Relaxed structures from a DFT study of these cases:
- C on O's site with added H near the interface of amorphous HfO2 on amorphous InGa3Zn2O8
- C on O's site near the interface of amorphous HfO2 on amorphous InGa3Zn2O8

They can include metastable forms and reference structures, such as a clean host or a free molecule. Learned potentials proposed many of the starting structures, and made any amorphous part.

A periodic cell (CGa30HHf40In10O159Zn20, charge +3), relaxed in r2SCAN:
261
Lattice="11 0 0 0 11 0 0 0 25.96" pbc="T T T"
O 6.209 8.411 0.004
Ga 0.843 4.899 0.095
O 0.627 1.335 0.399
Ga 1.798 9.43 0.534
O 4.209 0.014 0.722
Zn 4.689 1.908 0.69
O 4.465 5.805 0.79
O 10.258 5.912 0.921
O 0.329 8.309 0.9
O 3.401 8.513 0.965
In 9.796 2.405 1.074
O 7.681 9.96 1.288
Zn 7.272 0.84 1.633
O 1.778 5.627 1.599
O 7.152 5.838 1.648
Zn 7.023 8.003 1.749
In 9.749 9.801 1.761
Zn 5.64 4.637 1.999
O 1.335 10.481 1.997
Ga 1.505 1.348 2.113
O 3.212 2.18 2.068
O 6.152 2.647 2.226
Ga 0.465 6.866 2.216
Ga 4.432 9.881 2.205
O 0.63 3.067 2.339
O 8.955 7.768 2.333
O 9.348 0.847 2.507
Zn 2.53 3.978 2.474
Ga 8.848 5.706 2.457
In 3.439 6.831 2.485
O 9.057 3.79 2.61
O 5.2 8.134 2.88
O 5.804 0.084 2.968
O 1.676 7.926 3.123
Zn 4.737 1.855 3.333
O 4.167 4.854 3.341
Zn 7.678 2.899 3.62
O 10.586 5.896 3.559
Ga 10.894 4.073 3.716
Ga 1.464 9.685 3.704
O 3.419 10.097 3.832
O 10.422 9.61 3.89
O 1.191 0.842 4.139
O 8.135 6.023 4.266
Ga 6.872 10.6 4.373
O 1.839 4.097 4.535
In 9.182 7.861 4.455
In 10.1 0.719 4.567
O 7.24 8.841 4.592
Ga 5.587 7.924 4.684
O 3.148 6.764 4.826
O 8.014 0.961 4.961
O 10.214 2.936 5.001
O 6.562 3.543 5.012
O 3.943 1.735 5.051
Ga 3.428 5.016 5.09
In 1.903 2.267 5.525
Ga 7.136 5.19 5.51
Ga 4.081 10.735 5.506
O 5.749 6.388 5.664
O 1.522 9.219 5.677
O 5.872 10.957 5.904
H 1.874 10.052 6.042
Zn 5.073 2.923 6.136
O 4.508 8.688 6.118
Ga 2.799 7.858 6.19
O 9.66 7.862 6.457
O 10.498 0.143 6.63
Ga 7.261 0.983 6.724
Ga 10.218 3.463 6.771
O 3.887 4.353 6.757
Zn 10.844 9.242 6.922
C 2.974 0.021 7.204
O 7.921 5.075 7.195
O 10.501 5.21 7.169
O 2.768 1.235 7.345
O 0.846 2.781 7.253
Zn 5.571 7.363 7.336
O 6.195 2.23 7.531
O 8.935 2.314 7.537
Ga 9.105 6.505 7.582
O 2.003 7.375 7.739
O 7.989 10.768 7.976
O 7.382 7.535 8.126
Ga 9.704 0.684 8.196
Zn 0.876 5.799 8.303
In 7.585 3.569 8.68
Ga 4.082 4.646 8.737
O 0.457 9.627 8.732
O 4.498 6.628 8.76
Zn 1.656 2.497 8.924
Ga 7.687 9.181 8.871
Ga 2.256 10.194 8.905
Zn 5.302 1.754 9.178
O 3.662 2.879 9.156
O 10.17 6.796 9.209
O 5.892 4.586 9.462
Ga 2.831 7.302 9.485
O 2.354 5.391 9.57
O 3.49 9.049 9.675
O 1.863 0.663 9.922
O 9.777 0.937 10.012
O 7.029 2.054 10.115
In 6.224 6.578 10.115
Ga 10.781 8.549 10.08
O 6.386 8.914 10.234
O 9.014 9.193 10.164
O 4.642 0.547 10.432
O 8.784 4.116 10.414
O 1.099 3.052 10.699
Ga 9.486 5.811 10.696
O 1.353 7.681 10.652
Ga 4.81 9.793 10.792
Ga 8.176 0.904 10.996
Zn 0.388 0.33 11.065
O 8.036 6.827 11.084
In 3.184 1.908 11.167
Ga 1.803 4.695 11.419
Zn 7.245 3.47 11.61
O 3.513 3.942 11.679
O 10.924 5.233 11.67
Ga 7.91 8.757 11.682
O 4.993 6.68 11.799
O 0.091 9.502 11.859
In 10.262 3.059 12.038
O 7.598 10.607 12.153
O 8.309 2.035 12.49
Ga 4.662 5.042 12.504
Ga 1.13 7.944 12.533
O 4.713 9.418 12.522
O 10.962 1.189 12.753
O 2.088 6.22 12.841
O 2.829 0.851 12.904
O 6.217 4.183 12.949
Zn 5.713 7.916 13.242
O 1.234 3.607 13.282
O 10.567 7.31 13.394
O 7.609 8.143 13.355
Zn 10.368 10.342 13.453
Zn 3.458 10.14 13.683
O 9.664 4.131 13.807
Hf 0.23 5.426 13.876
O 2.114 8.565 14.045
Hf 7.366 0.747 14.093
Hf 1.529 1.814 14.094
O 4.285 5.209 14.356
Zn 8.915 7.356 14.56
O 5.69 2.003 14.674
Hf 3.148 6.862 14.741
O 8.912 10.631 14.693
Hf 5.747 3.996 15.022
O 4.896 7.882 14.979
O 0.557 10.813 15.015
O 8.4 2.077 15.327
O 6.09 10.582 15.257
O 1.641 5.583 15.379
O 2.968 2.369 15.472
O 7.342 5.021 15.582
O 10.057 5.885 15.608
O 3.271 10.526 15.557
O 0.306 2.227 15.697
Hf 9.13 4.007 15.827
Hf 9.913 0.824 16.075
Hf 4.565 0.964 16.097
O 7.918 7.83 16.155
Hf 1.518 9.44 16.177
Hf 6.144 8.836 16.426
O 2.654 7.647 16.602
O 10.955 8.069 16.671
O 5.378 3.963 17.003
Hf 1.792 2.983 17.121
O 10.938 4.098 17.083
Hf 0.657 6.173 17.077
O 10.16 10.359 17.456
O 5.925 1.218 17.576
O 5.456 7.183 17.558
O 8.421 4.257 17.733
Hf 9.117 8.481 17.719
O 9.495 1.818 17.845
Hf 6.843 5.624 17.776
O 7.492 9.71 17.848
O 3.473 1.868 17.865
O 4.926 9.717 17.909
O 2.121 10.055 17.912
O 2.163 4.804 18.014
Hf 3.662 8.078 18.425
O 1.026 1.763 18.529
O 8.226 6.845 18.68
Hf 5.25 2.85 18.762
Hf 10.033 3.638 18.91
O 10.735 5.76 18.916
O 1.634 7.508 18.987
Hf 10.05 0.404 19.215
Hf 6.382 10.941 19.164
Hf 2.655 0.499 19.297
O 6.08 4.761 19.409
O 10.115 8.451 19.526
O 3.814 6.443 19.643
O 6.886 2.105 19.769
Hf 1.759 5.612 19.911
O 4.608 0.94 19.975
O 3.246 9.418 20.083
O 8.326 10.809 20.073
O 0.749 10.8 20.18
O 0.717 3.886 20.327
O 8.861 4.536 20.303
O 9.85 2.064 20.423
O 4.16 3.448 20.4
Hf 9.437 6.525 20.441
Hf 0.952 8.78 20.479
O 6.095 9.754 20.874
O 2.355 1.579 21.13
Hf 4.72 5.333 21.131
Hf 7.559 3.28 21.239
O 0.377 6.811 21.274
O 8.019 7.708 21.313
Hf 0.548 2.259 21.497
O 2.643 5.623 21.739
Hf 4.354 9.054 21.843
Hf 8.034 9.664 21.761
Hf 4.207 2.005 21.949
O 10.193 9.49 21.916
O 6.604 4.925 21.976
O 5.251 7.187 21.986
O 2.253 8.476 22.137
O 6.21 2.155 22.504
O 9.096 5.77 22.527
O 4.236 10.972 22.535
O 8.7 2.788 22.872
O 4.202 3.962 22.86
Hf 7.176 6.713 22.923
Hf 1.606 6.808 23.042
O 0.513 3.458 23.105
O 0.398 0.946 23.234
O 7.03 8.776 23.411
O 8.57 10.811 23.462
Hf 10.585 10.182 23.696
Hf 9.696 4.335 23.764
O 0.323 8.263 23.985
O 4.213 8.916 24.019
O 3.191 1.735 24.066
Hf 7.144 2.24 24.355
O 3.041 6.36 24.426
O 0.251 5.83 24.47
O 5.718 5.992 24.467
Hf 3.913 10.852 24.543
Hf 1.277 2.164 24.655
Hf 4.104 4.515 24.702
O 6.05 0.372 24.784
O 8.348 6.848 24.762
O 8.028 4.028 24.925
O 1.915 10.358 24.945
Hf 7.427 9.909 25.079
O 5.468 3.111 25.386
Hf 10.133 7.408 25.353
Hf 4.557 7.474 25.383
O 9.521 9.477 25.444
O 10.66 3.517 25.501
O 2.314 3.84 25.481
Zn 7.197 5.543 25.727
O 8.205 1.436 25.945

A periodic cell (CGa30HHf40In10O159Zn20, charge +3), relaxed in r2SCAN:
261
Lattice="11 0 0 0 11 0 0 0 25.96" pbc="T T T"
O 8.197 1.478 0.013
O 6.206 8.428 0.018
Ga 0.831 4.907 0.12
O 0.619 1.355 0.431
Ga 1.782 9.461 0.567
O 4.192 0.041 0.719
Zn 4.677 1.935 0.728
O 4.455 5.823 0.78
O 10.248 5.931 0.933
O 0.319 8.318 0.905
O 3.391 8.539 0.953
In 9.792 2.435 1.106
O 7.715 9.96 1.288
Zn 7.293 0.838 1.647
O 1.776 5.658 1.601
O 7.16 5.866 1.669
Zn 7.023 8.038 1.781
In 9.779 9.816 1.801
Zn 5.632 4.678 1.989
O 1.265 10.475 2.037
O 3.188 2.194 2.09
Ga 1.477 1.359 2.155
O 6.097 2.696 2.247
Ga 0.463 6.896 2.234
Ga 4.436 9.905 2.192
O 0.622 3.128 2.337
O 8.953 7.792 2.386
O 9.312 0.881 2.527
Zn 2.531 4.008 2.492
Ga 8.85 5.758 2.501
In 3.428 6.864 2.47
O 9.054 3.823 2.667
O 5.814 0.132 2.928
O 5.19 8.168 2.864
O 1.671 7.958 3.133
O 4.191 4.864 3.33
Zn 4.69 1.874 3.374
Zn 7.583 3.004 3.58
O 10.582 5.931 3.571
Ga 10.885 4.12 3.719
Ga 1.461 9.716 3.797
O 3.427 10.17 3.793
O 10.373 9.652 3.951
O 1.146 0.921 4.089
O 8.152 6.038 4.324
Ga 6.837 10.595 4.345
O 1.87 4.218 4.528
In 9.127 7.914 4.522
In 10.063 0.757 4.578
O 7.164 8.838 4.59
Ga 5.487 7.919 4.696
O 3.305 6.85 4.76
O 7.981 0.929 5.011
O 3.878 1.814 5.101
O 10.373 2.939 5.064
O 6.586 3.573 5.075
Ga 3.503 5.083 5.081
In 1.807 2.373 5.48
Ga 3.974 10.755 5.497
Ga 7.153 5.227 5.585
O 5.744 6.395 5.693
O 1.597 9.339 5.663
O 5.779 10.974 5.836
Ga 2.717 7.966 6.069
O 4.479 8.729 6.145
Zn 5.074 2.949 6.153
O 9.56 8.066 6.536
O 10.418 0.263 6.662
Ga 7.124 0.901 6.702
Zn 10.97 9.376 6.701
Ga 10.218 3.609 6.783
O 3.896 4.392 6.769
O 10.474 5.403 6.907
C 2.917 0.078 7.129
O 2.051 0.972 7.12
O 1.018 3.344 7.307
O 7.936 5.112 7.272
Zn 5.486 7.393 7.345
O 6.21 2.228 7.551
Ga 9.136 6.586 7.576
O 2.042 7.211 7.586
O 9.052 2.475 7.662
Zn 1.161 5.446 7.795
O 7.893 10.815 8.028
O 7.31 7.542 8.135
Ga 9.582 0.751 8.197
O 0.377 9.509 8.639
In 7.572 3.573 8.718
Ga 4.066 4.603 8.738
O 4.486 6.595 8.79
Zn 1.569 2.426 8.862
Ga 7.707 9.162 8.857
H 0.726 10.371 8.934
Ga 3.073 10.528 9.034
O 3.619 2.76 9.096
Zn 5.322 1.786 9.244
O 10.09 6.76 9.224
Ga 2.739 7.267 9.349
O 5.844 4.521 9.494
O 2.341 5.32 9.459
O 1.74 0.563 9.803
O 3.543 8.928 9.768
O 9.774 0.888 10.023
Ga 10.749 8.425 10.027
O 4.442 0.319 10.14
In 6.218 6.551 10.098
O 6.986 1.999 10.183
O 9.02 9.168 10.159
O 6.445 8.878 10.276
O 8.762 4.057 10.462
O 1.332 7.595 10.6
O 1.131 3.002 10.688
Ga 9.475 5.753 10.686
Ga 4.891 9.65 10.884
Ga 8.19 0.869 11.025
Zn 0.38 0.229 11.099
In 3.061 1.977 11.136
O 8.02 6.762 11.114
Ga 1.789 4.761 11.277
O 3.499 3.997 11.585
Zn 7.288 3.46 11.692
O 10.93 5.153 11.653
Ga 7.95 8.703 11.682
O 5.051 6.695 11.846
O 0.074 9.418 11.839
In 10.311 2.988 12.087
O 7.627 10.568 12.178
O 8.34 1.994 12.518
Ga 4.642 5.047 12.496
Ga 1.14 7.884 12.487
O 4.886 9.508 12.63
O 2.887 0.827 12.814
O 0.005 1.109 12.768
O 2.088 6.159 12.789
O 6.144 4.105 12.962
O 1.234 3.488 13.342
Zn 5.793 7.88 13.299
O 10.608 7.245 13.389
O 7.684 8.126 13.376
Zn 10.355 10.253 13.458
Zn 3.468 10.104 13.677
O 9.668 4.095 13.806
Hf 0.266 5.356 13.861
O 2.165 8.535 13.96
Hf 7.385 0.704 14.115
Hf 1.604 1.71 14.136
O 4.256 5.199 14.343
Zn 8.964 7.324 14.584
O 5.724 1.961 14.716
Hf 3.157 6.866 14.734
O 8.918 10.586 14.723
Hf 5.674 3.954 15.044
O 4.916 7.857 14.997
O 0.544 10.729 14.989
O 8.446 2.043 15.332
O 6.096 10.547 15.281
O 1.653 5.587 15.364
O 3.052 2.381 15.463
O 3.207 10.567 15.518
O 7.292 4.977 15.567
O 10.055 5.851 15.589
O 0.422 2.103 15.759
Hf 9.08 4.002 15.812
Hf 9.939 0.789 16.088
Hf 4.591 0.913 16.129
O 7.928 7.789 16.175
Hf 1.502 9.418 16.215
Hf 6.163 8.811 16.449
O 2.672 7.667 16.588
O 10.948 8.03 16.673
O 5.356 3.966 17.033
O 10.929 4.052 17.044
Hf 1.824 2.957 17.129
Hf 0.633 6.123 17.061
O 10.196 10.33 17.47
O 5.955 1.22 17.595
O 5.459 7.184 17.59
O 8.417 4.246 17.73
Hf 9.121 8.457 17.738
Hf 6.834 5.608 17.792
O 3.487 1.837 17.869
O 9.511 1.787 17.855
O 4.914 9.741 17.87
O 7.5 9.691 17.866
O 2.125 10.06 17.918
O 2.146 4.797 18.002
Hf 3.661 8.08 18.436
O 1.049 1.778 18.566
O 8.221 6.826 18.697
Hf 5.256 2.839 18.786
Hf 10.045 3.617 18.904
O 10.73 5.742 18.902
O 1.64 7.513 18.991
Hf 10.062 0.389 19.235
Hf 6.397 10.945 19.182
Hf 2.666 0.496 19.322
O 6.088 4.748 19.427
O 10.113 8.434 19.538
O 3.81 6.427 19.637
O 6.896 2.098 19.792
Hf 1.759 5.613 19.91
O 4.619 0.94 19.985
O 3.268 9.418 20.084
O 8.334 10.804 20.082
O 0.763 10.784 20.185
O 0.716 3.892 20.332
O 8.871 4.515 20.3
O 9.867 2.052 20.43
O 4.158 3.444 20.413
Hf 9.433 6.505 20.452
Hf 0.948 8.768 20.494
O 6.101 9.751 20.877
O 2.359 1.575 21.146
Hf 4.714 5.333 21.146
Hf 7.561 3.284 21.259
O 0.376 6.797 21.273
O 8.026 7.702 21.322
Hf 0.555 2.27 21.512
O 2.64 5.62 21.738
Hf 8.041 9.657 21.773
Hf 4.362 9.061 21.857
O 10.201 9.487 21.919
Hf 4.205 2.015 21.977
O 6.602 4.928 21.984
O 5.247 7.189 21.989
O 2.259 8.467 22.133
O 6.206 2.166 22.521
O 9.092 5.761 22.527
O 4.244 10.981 22.545
O 8.699 2.79 22.889
O 4.202 3.976 22.875
Hf 7.174 6.713 22.933
O 0.514 3.465 23.12
Hf 1.606 6.802 23.05
O 0.394 0.957 23.247
O 7.018 8.779 23.412
O 8.577 10.804 23.463
Hf 10.594 10.184 23.703
Hf 9.694 4.338 23.779
O 0.337 8.265 23.986
O 4.202 8.931 24.023
O 3.184 1.744 24.066
Hf 7.13 2.257 24.38
O 3.046 6.371 24.421
O 0.25 5.834 24.48
O 5.724 6.008 24.477
Hf 3.908 10.865 24.558
Hf 1.272 2.167 24.679
Hf 4.099 4.531 24.721
O 6.061 0.374 24.796
O 8.352 6.868 24.759
O 8.015 4.053 24.929
O 1.903 10.384 24.967
Hf 7.436 9.906 25.084
O 5.456 3.119 25.4
Hf 10.141 7.419 25.358
Hf 4.558 7.492 25.386
O 9.531 9.485 25.438
O 10.652 3.526 25.516
O 2.308 3.851 25.49
Zn 7.21 5.576 25.746

A periodic cell (CGa30HHf40In10O159Zn20, charge +3), relaxed in r2SCAN:
261
Lattice="11 0 0 0 11 0 0 0 25.96" pbc="T T T"
O 8.2 1.467 0.004
O 6.215 8.428 0.008
Ga 0.83 4.907 0.119
O 0.622 1.351 0.431
Ga 1.783 9.458 0.565
O 4.193 0.032 0.723
Zn 4.679 1.926 0.726
O 4.46 5.814 0.765
O 10.251 5.931 0.933
O 0.316 8.321 0.911
O 3.388 8.53 0.941
In 9.794 2.427 1.101
O 7.712 9.964 1.286
O 1.778 5.658 1.597
Zn 7.292 0.84 1.651
O 7.163 5.857 1.665
Zn 7.021 8.039 1.776
In 9.773 9.813 1.797
Zn 5.645 4.661 1.974
O 1.289 10.472 2.039
O 3.196 2.188 2.094
Ga 1.483 1.353 2.156
O 6.114 2.676 2.242
Ga 0.467 6.896 2.239
Ga 4.429 9.904 2.205
O 0.632 3.123 2.339
In 3.43 6.859 2.444
O 8.946 7.788 2.381
O 9.316 0.881 2.526
Zn 2.532 4.003 2.484
Ga 8.853 5.756 2.497
O 9.063 3.818 2.666
O 5.19 8.165 2.844
O 5.811 0.121 2.939
O 1.675 7.954 3.139
O 4.205 4.85 3.307
Zn 4.702 1.857 3.372
Zn 7.598 2.982 3.579
O 10.588 5.924 3.569
Ga 10.878 4.111 3.714
Ga 1.465 9.714 3.803
O 3.433 10.148 3.82
O 10.372 9.642 3.934
O 1.155 0.912 4.092
O 8.165 6.034 4.319
Ga 6.822 10.579 4.359
O 1.887 4.233 4.526
In 9.118 7.92 4.519
In 10.072 0.737 4.582
O 7.145 8.819 4.589
O 3.347 6.857 4.724
Ga 5.456 7.904 4.679
O 7.983 0.909 5.006
O 3.903 1.79 5.104
O 10.388 2.92 5.06
O 6.598 3.563 5.068
Ga 3.539 5.086 5.055
In 1.84 2.385 5.462
Ga 3.977 10.749 5.538
Ga 7.164 5.217 5.57
O 5.748 6.377 5.671
O 1.564 9.31 5.675
O 5.787 10.951 5.87
Ga 2.712 7.945 6.041
Zn 5.084 2.937 6.153
O 4.47 8.708 6.151
O 9.528 8.055 6.542
O 10.393 0.207 6.654
Ga 7.153 0.888 6.706
O 3.906 4.395 6.742
Ga 10.226 3.571 6.785
Zn 10.961 9.328 6.783
O 10.465 5.368 6.901
O 2.036 1.008 7.083
C 2.757 10.981 7.08
O 1.031 3.342 7.311
O 7.923 5.128 7.271
Zn 5.503 7.372 7.314
O 6.234 2.219 7.536
O 2.025 7.131 7.529
Ga 9.154 6.562 7.565
O 9.065 2.438 7.662
Zn 1.216 5.353 7.697
O 7.899 10.81 8.056
Ga 9.624 0.714 8.211
O 7.274 7.548 8.191
In 7.578 3.575 8.699
Ga 4.083 4.568 8.718
O 0.477 9.543 8.684
O 4.466 6.632 8.769
Ga 2.225 10.201 8.823
Zn 1.636 2.434 8.872
Ga 7.68 9.178 8.886
O 3.649 2.754 9.039
Zn 5.319 1.718 9.181
O 10.089 6.779 9.211
Ga 2.691 7.154 9.313
H 4.275 9.071 9.325
O 5.852 4.556 9.436
O 2.365 5.259 9.459
O 3.359 8.939 9.594
O 1.833 0.634 9.878
O 9.731 0.842 10.042
Ga 10.798 8.444 9.99
In 6.17 6.556 10.07
O 6.984 2.1 10.166
O 9.029 9.142 10.194
O 4.598 0.423 10.342
O 6.448 8.915 10.337
O 8.835 4.018 10.422
Ga 9.559 5.697 10.626
O 1.356 7.581 10.588
O 1.153 2.989 10.698
Zn 0.375 0.23 11.027
Ga 8.145 0.965 11.012
In 3.164 1.864 11.114
O 8.023 6.599 11.088
Ga 1.839 4.684 11.322
Ga 5.512 10.248 11.349
O 3.546 3.917 11.594
Ga 8.029 8.403 11.58
Zn 7.388 3.52 11.709
O 10.978 5.157 11.651
O 0.118 9.424 11.823
O 5.135 6.582 11.869
In 10.378 2.981 12.079
O 7.104 10.881 12.134
O 8.454 2.001 12.514
Ga 4.705 4.946 12.502
Ga 1.157 7.884 12.477
O 4.646 9.289 12.546
O 0.096 1.102 12.742
O 2.105 6.174 12.8
O 2.975 0.868 12.909
O 6.213 4.03 13.015
O 1.266 3.534 13.332
O 10.568 7.254 13.327
Zn 5.768 7.862 13.263
O 7.678 8.258 13.307
Zn 10.425 10.291 13.439
Zn 3.42 10.091 13.676
O 9.69 4.103 13.804
Hf 0.263 5.381 13.855
O 2.111 8.515 14.015
Hf 7.334 0.804 14.139
Hf 1.627 1.751 14.123
O 4.259 5.165 14.334
Zn 9.001 7.427 14.556
O 8.917 10.68 14.605
Hf 3.164 6.849 14.723
O 5.688 1.983 14.783
O 4.941 7.82 14.992
O 0.538 10.733 15.015
Hf 5.678 3.973 15.093
O 6.1 10.563 15.266
O 8.422 2.106 15.351
O 1.653 5.59 15.362
O 3.042 2.377 15.503
O 3.219 10.53 15.533
O 7.283 5.028 15.602
O 10.064 5.89 15.579
O 0.414 2.121 15.742
Hf 9.082 4.056 15.813
Hf 9.926 0.815 16.059
O 7.961 7.894 16.103
Hf 4.563 0.895 16.166
Hf 1.515 9.408 16.202
Hf 6.152 8.825 16.433
O 2.684 7.646 16.593
O 10.955 8.046 16.684
O 10.925 4.071 17.04
Hf 1.807 2.954 17.138
O 5.352 3.989 17.074
Hf 0.647 6.14 17.064
O 10.125 10.351 17.448
O 5.95 1.224 17.608
O 5.48 7.198 17.6
O 8.414 4.253 17.737
Hf 9.113 8.472 17.733
O 9.516 1.809 17.84
Hf 6.82 5.597 17.826
O 4.883 9.763 17.834
O 3.475 1.834 17.891
O 7.463 9.669 17.89
O 2.096 10.058 17.924
O 2.148 4.794 18.004
Hf 3.666 8.077 18.433
O 1.031 1.766 18.568
O 8.226 6.833 18.672
Hf 5.246 2.831 18.809
Hf 10.04 3.628 18.902
O 10.735 5.747 18.902
O 1.648 7.506 18.99
Hf 10.07 0.408 19.214
Hf 6.402 10.951 19.191
Hf 2.66 0.486 19.331
O 6.101 4.729 19.468
O 10.119 8.438 19.529
O 3.82 6.421 19.637
O 6.894 2.092 19.8
Hf 1.765 5.609 19.91
O 4.615 0.94 19.996
O 3.272 9.419 20.078
O 8.345 10.807 20.074
O 0.754 10.786 20.193
O 0.717 3.891 20.331
O 8.868 4.528 20.3
O 9.858 2.062 20.424
O 4.144 3.448 20.424
Hf 9.44 6.514 20.446
Hf 0.947 8.769 20.486
O 6.104 9.756 20.88
O 2.353 1.575 21.149
Hf 4.711 5.335 21.164
Hf 7.556 3.296 21.256
O 0.378 6.801 21.271
O 8.023 7.704 21.31
Hf 0.547 2.269 21.509
O 2.64 5.624 21.742
Hf 8.05 9.661 21.767
Hf 4.362 9.064 21.856
O 10.203 9.476 21.924
Hf 4.198 2.017 21.986
O 6.601 4.932 22.004
O 5.248 7.195 21.99
O 2.259 8.472 22.129
O 6.201 2.172 22.521
O 9.099 5.769 22.523
O 4.239 10.983 22.547
O 8.696 2.799 22.884
O 4.199 3.979 22.884
Hf 7.182 6.719 22.931
O 0.51 3.465 23.119
Hf 1.607 6.809 23.051
O 0.392 0.957 23.247
O 7.031 8.783 23.41
O 8.581 10.81 23.459
Hf 10.597 10.183 23.704
Hf 9.693 4.343 23.777
O 0.344 8.267 23.994
O 4.206 8.933 24.018
O 3.183 1.744 24.069
Hf 7.131 2.26 24.377
O 3.048 6.374 24.419
O 0.252 5.834 24.479
O 5.729 6.011 24.472
Hf 3.907 10.864 24.559
Hf 1.27 2.167 24.678
Hf 4.098 4.534 24.733
O 6.057 0.378 24.793
O 8.359 6.862 24.757
O 8.02 4.05 24.933
O 1.903 10.383 24.965
Hf 7.438 9.916 25.082
O 5.458 3.12 25.406
Hf 10.143 7.419 25.36
Hf 4.565 7.496 25.376
O 9.531 9.485 25.436
O 10.652 3.524 25.515
O 2.307 3.85 25.493
Zn 7.211 5.576 25.741
